Calculated properties

PBEsol gives MoAl5 in P6322 a C33 of 284.4 GPa, a C44 of 108.2 GPa, a Poisson's ratio νH in the Hill approximation of 0.188, a longitudinal wave velocity of the polycrystalline aggregate of 7.862 km s⁻¹, a shear sound speed (polycrystalline) of 4.872 km s⁻¹ and a Debye temperature ΘD from the average sound velocity of 646.1 K.

r2SCAN predicts that FeRu2In in R-3m has a C33 of 331.4 GPa, a C44 of 79.01 GPa, a maximum zone-centre phonon frequency ω_max of the modelled cell of 239.7 cm⁻¹, a largest atomic spin magnetic moment of 3.289 Bohr magnetons, a Poisson's ratio νH in the Hill approximation of 0.318 and a longitudinal wave velocity of the polycrystalline aggregate of 5.488 km s⁻¹.

PBEsol gives Mn6N in P-31m a C33 of 511.8 GPa, a C44 of 168.1 GPa, a Poisson's ratio νH in the Hill approximation of 0.279, a longitudinal wave velocity of the polycrystalline aggregate of 7.940 km s⁻¹, a shear sound speed (polycrystalline) of 4.396 km s⁻¹ and a Debye temperature ΘD from the average sound velocity of 683.4 K.

PBEsol gives Ta2W2CN3 in P3m1 a C33 of 812.9 GPa, a C44 of 203.7 GPa, a Poisson's ratio νH in the Hill approximation of 0.247, a longitudinal wave velocity of the polycrystalline aggregate of 6.636 km s⁻¹, a shear sound speed (polycrystalline) of 3.846 km s⁻¹ and a Debye temperature ΘD from the average sound velocity of 581.6 K.

HSE06 gives La2Cu in I4/mcm a C33 of 31.34 GPa, a C44 of 3.60 GPa, a Poisson's ratio νH in the Hill approximation of 0.428, a longitudinal wave velocity of the polycrystalline aggregate of 2.549 km s⁻¹, a shear sound speed (polycrystalline) of 0.905 km s⁻¹ and a Debye temperature ΘD from the average sound velocity of 99.06 K.

PBEsol gives SrLaAg2Sn2 in P-3m1 a C33 of 52.59 GPa, a C44 of 27.24 GPa, an unscreened plasma energy averaged over polarisation directions of 3.083 eV, a bare in-plane plasma frequency ωp,ab of 3.191 eV, a bare c-axis plasma frequency ωp,c of 2.855 eV and a direction-averaged ρλ of 24.93 10⁻¹⁶ Ω m².

PBEsol gives CaRu2Sb2 in I4/mmm a C33 of 154.9 GPa, a C44 of 28.69 GPa, an unscreened plasma energy averaged over polarisation directions of 3.584 eV, a bare in-plane plasma frequency ωp,ab of 3.153 eV, a bare c-axis plasma frequency ωp,c of 4.318 eV and a direction-averaged ρλ of 21.30 10⁻¹⁶ Ω m².

PBEsol predicts that Ti2Ru3PtAl2 in I-4m2 has a C33 of 390.1 GPa, a C44 of 123.8 GPa, a Poisson's ratio νH in the Hill approximation of 0.270, a longitudinal wave velocity of the polycrystalline aggregate of 6.368 km s⁻¹, a shear sound speed (polycrystalline) of 3.573 km s⁻¹ and a Debye temperature ΘD from the average sound velocity of 493.4 K.

PBEsol predicts that TaNi5 in P-62m has a C33 of 409.0 GPa, a C44 of 79.84 GPa, a Poisson's ratio νH in the Hill approximation of 0.343, a longitudinal wave velocity of the polycrystalline aggregate of 5.546 km s⁻¹, a shear sound speed (polycrystalline) of 2.713 km s⁻¹ and a Debye temperature ΘD from the average sound velocity of 403.2 K.

PBEsol gives BiAlF6 in R-3 a C33 of 58.83 GPa, a C44 of 37.02 GPa, a Poisson's ratio νH in the Hill approximation of -0.024, a longitudinal wave velocity of the polycrystalline aggregate of 2.928 km s⁻¹, a shear sound speed (polycrystalline) of 2.095 km s⁻¹ and a Debye temperature ΘD from the average sound velocity of 276.0 K.

PBEsol predicts that Nb4C2PS in P-6m2 has a C33 of 362.2 GPa, a C44 of 161.5 GPa, a Poisson's ratio νH in the Hill approximation of 0.265, a longitudinal wave velocity of the polycrystalline aggregate of 7.450 km s⁻¹, a shear sound speed (polycrystalline) of 4.212 km s⁻¹ and a Debye temperature ΘD from the average sound velocity of 587.9 K.

PBEsol gives BaRuZnGe2 in I-4m2 a C33 of 61.59 GPa, a C44 of 43.65 GPa, an unscreened plasma energy averaged over polarisation directions of 3.687 eV, a bare in-plane plasma frequency ωp,ab of 4.252 eV, a bare c-axis plasma frequency ωp,c of 2.148 eV and a direction-averaged ρλ of 16.45 10⁻¹⁶ Ω m².

r2SCAN predicts that Y2Ni2GeSi in P-6m2 (remark: doubtful: it relaxed to a cell whose proportions differ from the given one's by over 8%) has a C33 of 112.3 GPa, a C44 of 52.63 GPa, a Poisson's ratio νH in the Hill approximation of 0.324, a longitudinal wave velocity of the polycrystalline aggregate of 5.284 km s⁻¹, a shear sound speed (polycrystalline) of 2.695 km s⁻¹ and a Debye temperature ΘD from the average sound velocity of 340.3 K.

PBEsol gives AgZr4InC2 in P-6m2 a C33 of 203.9 GPa, a C44 of 41.55 GPa, a Poisson's ratio νH in the Hill approximation of 0.295, a longitudinal wave velocity of the polycrystalline aggregate of 5.291 km s⁻¹, a shear sound speed (polycrystalline) of 2.854 km s⁻¹ and a Debye temperature ΘD from the average sound velocity of 366.3 K.

HSE06 gives MgTi2B6 in P6/mmm a C33 of 442.1 GPa, a C44 of 202.6 GPa, a Poisson's ratio νH in the Hill approximation of 0.123, a longitudinal wave velocity of the polycrystalline aggregate of 11.71 km s⁻¹, a shear sound speed (polycrystalline) of 7.673 km s⁻¹ and a Debye temperature ΘD from the average sound velocity of 1218 K.

PBEsol predicts that Ta2TiN3 in P63/mmc has a C33 of 761.4 GPa, a C44 of 243.0 GPa, a Poisson's ratio νH in the Hill approximation of 0.216, a longitudinal wave velocity of the polycrystalline aggregate of 7.204 km s⁻¹, a shear sound speed (polycrystalline) of 4.337 km s⁻¹ and a Debye temperature ΘD from the average sound velocity of 656.6 K.

PBEsol predicts that Hf3TaAl2C2 in P3m1 has a C33 of 273.7 GPa, a C44 of 124.2 GPa, a Poisson's ratio νH in the Hill approximation of 0.205, a longitudinal wave velocity of the polycrystalline aggregate of 5.457 km s⁻¹, a shear sound speed (polycrystalline) of 3.326 km s⁻¹ and a Debye temperature ΘD from the average sound velocity of 437.4 K.

HSE06 gives TiWAlC in P-3m1 a C33 of 342.3 GPa, a C44 of 158.8 GPa, a Poisson's ratio νH in the Hill approximation of 0.199, a longitudinal wave velocity of the polycrystalline aggregate of 6.560 km s⁻¹, a shear sound speed (polycrystalline) of 4.021 km s⁻¹ and a Debye temperature ΘD from the average sound velocity of 557.6 K.

PBEsol predicts that Sr3As2 in P-3m1 has a C33 of 34.55 GPa, a C44 of 28.82 GPa, a Poisson's ratio νH in the Hill approximation of 0.291, a longitudinal wave velocity of the polycrystalline aggregate of 3.705 km s⁻¹, a shear sound speed (polycrystalline) of 2.010 km s⁻¹ and a Debye temperature ΘD from the average sound velocity of 211.3 K.

PBEsol gives Sr2AgCu in R3m a C33 of 26.90 GPa, a C44 of 7.22 GPa, an unscreened plasma energy averaged over polarisation directions of 3.883 eV, a bare in-plane plasma frequency ωp,ab of 3.877 eV, a direction-averaged ρλ of 19.82 10⁻¹⁶ Ω m² and an ab-plane ρ × λ of 19.78 10⁻¹⁶ Ω m².

PBEsol gives SrMgAl in P4/nmm a C33 of 42.98 GPa, a C44 of 21.18 GPa, an unscreened plasma energy averaged over polarisation directions of 3.738 eV, a bare in-plane plasma frequency ωp,ab of 4.322 eV, a bare c-axis plasma frequency ωp,c of 2.134 eV and a direction-averaged ρλ of 18.59 10⁻¹⁶ Ω m².

PBEsol gives ZrCuGeSi in P4/nmm a C33 of 197.9 GPa, a C44 of 109.0 GPa, a Poisson's ratio νH in the Hill approximation of 0.231, a longitudinal wave velocity of the polycrystalline aggregate of 6.108 km s⁻¹, a shear sound speed (polycrystalline) of 3.615 km s⁻¹ and a Debye temperature ΘD from the average sound velocity of 476.8 K.

PBEsol gives SrLaAg2Ga2 in P-3m1 a C33 of 43.54 GPa, a C44 of 15.84 GPa, a Poisson's ratio νH in the Hill approximation of 0.330, a longitudinal wave velocity of the polycrystalline aggregate of 3.276 km s⁻¹, a shear sound speed (polycrystalline) of 1.652 km s⁻¹ and a Debye temperature ΘD from the average sound velocity of 191.1 K.

PBEsol gives MnCuAl in P4/nmm a C33 of 195.2 GPa, a C44 of 148.3 GPa, a Poisson's ratio νH in the Hill approximation of 0.285, a longitudinal wave velocity of the polycrystalline aggregate of 6.570 km s⁻¹, a shear sound speed (polycrystalline) of 3.603 km s⁻¹ and a Debye temperature ΘD from the average sound velocity of 527.3 K.

PBEsol gives LaCuGa2Al in I-4m2 a C33 of 143.9 GPa, a C44 of 61.73 GPa, an unscreened plasma energy averaged over polarisation directions of 4.117 eV, a bare in-plane plasma frequency ωp,ab of 4.462 eV, a bare c-axis plasma frequency ωp,c of 3.321 eV and a direction-averaged ρλ of 20.28 10⁻¹⁶ Ω m².

PBEsol predicts that CsLiS in R-3m has a C33 of 4.30 GPa, a C44 of 1.52 GPa, a Poisson's ratio νH in the Hill approximation of 0.229, a longitudinal wave velocity of the polycrystalline aggregate of 1.844 km s⁻¹, a shear sound speed (polycrystalline) of 1.094 km s⁻¹ and a Debye temperature ΘD from the average sound velocity of 115.9 K.

PBEsol gives ordered Sc0.25In0.5Al0.25N in R3m a C33 of 411.7 GPa, a C44 of 108.8 GPa, a Poisson's ratio νH in the Hill approximation of 0.257, a longitudinal wave velocity of the polycrystalline aggregate of 7.375 km s⁻¹, a shear sound speed (polycrystalline) of 4.217 km s⁻¹ and a Debye temperature ΘD from the average sound velocity of 624.2 K.

PBEsol predicts that NbMo3 in P4/mmm has a C33 of 455.1 GPa, a C44 of 93.38 GPa, a Poisson's ratio νH in the Hill approximation of 0.308, a longitudinal wave velocity of the polycrystalline aggregate of 6.380 km s⁻¹, a shear sound speed (polycrystalline) of 3.359 km s⁻¹ and a Debye temperature ΘD from the average sound velocity of 445.4 K.

PBEsol gives LuAgSSe in R-3m a C33 of 103.0 GPa, a C44 of 33.24 GPa, a Poisson's ratio νH in the Hill approximation of 0.383, a longitudinal wave velocity of the polycrystalline aggregate of 3.611 km s⁻¹, a shear sound speed (polycrystalline) of 1.572 km s⁻¹ and a Debye temperature ΘD from the average sound velocity of 189.8 K.

SG4 predicts that Ti2N2S in I4/mmm has a C33 of 217.2 GPa, a C44 of 17.33 GPa, a Poisson's ratio νH in the Hill approximation of 0.384, a longitudinal wave velocity of the polycrystalline aggregate of 7.824 km s⁻¹, a shear sound speed (polycrystalline) of 3.393 km s⁻¹ and a Debye temperature ΘD from the average sound velocity of 449.2 K.

PBEsol+U gives BaSnV2O8 in P-3m1 a C33 of 97.68 GPa, a C44 of 21.07 GPa, a Poisson's ratio νH in the Hill approximation of 0.339, a longitudinal wave velocity of the polycrystalline aggregate of 5.070 km s⁻¹, a shear sound speed (polycrystalline) of 2.501 km s⁻¹ and a Debye temperature ΘD from the average sound velocity of 330.2 K.

HSE06+D3(BJ) predicts that Zr3SeTe5 in P3m1 has a C33 of 70.04 GPa, a C44 of 27.92 GPa and a Poisson's ratio νH in the Hill approximation of 0.177.